Calculated properties

* orthorhombic palladium dioxide in Pnnm: DFT-r2SCAN net magnetization 0.00 μB per atom
* monoclinic K4Cu4AlF15 in Pm: DFT-r2SCAN net magnetization 0.00 μB per atom
* monoclinic C2SCl4 in C2: r²SCAN+rVV10 net magnetization 0.00 μB per atom
* trigonal GdGaWO6 in P321: r²SCAN+U (remark: the magnetic order is undecided) net magnetization 0.78 μB per atom
* triclinic Hg2HfI6 in P1: vdW-DF3-opt2 net magnetization 0.00 μB per atom
* orthorhombic Pt2AgSi in Cmcm: DFT-r2SCAN net magnetization 0.00 μB per atom
* tetragonal Cs2VF4 in I4/mmm: r²SCAN+U net magnetization 0.00 μB per atom
* orthorhombic Yb2Al3Sn3 in Cmmm: DFT-r2SCAN net magnetization 0.00 μB per atom
* Li6BN3 in R-3m: DFT-r2SCAN net magnetization 0.00 μB per atom
* RbNaCdO2 in C2/c: DFT-r2SCAN net magnetization 0.00 μB per atom
* CuPt-type InGaP2: HSEsol net magnetization 0.00 μB per atom
* orthorhombic bromine in Cmce: r²SCAN+rVV10 net magnetization 0.00 μB per atom